Simulation summary

[r2SCAN meta-GGA] MgInGaF6 (space group P312, no. 149): highest phonon frequency = 560 cm-1, highest longitudinal phonon frequency at gamma = 559 cm-1, mean phonon frequency = 270 cm-1, Debye temperature of the mean phonon frequency = 518 K, widest phonon gap = 27 cm-1, zero point energy = 50.2 meV/atom
[r2SCAN meta-GGA] Y5ScN6 (space group C2/m), at 600 K: frequency below which heat is carried (50%) = 89 cm-1, frequency below which heat is carried (90%) = 283 cm-1